Simulation summary

Calculations on Hf₂GaC (hafnium gallium carbide) (P6₃/mmc, no. 194) with AM05 yield a calculated energy band gap of 0.00 eV.